## Zr10MnBi5 (I422)
DFT (r2SCAN) results
states at the Fermi level: 0.71 per eV per atom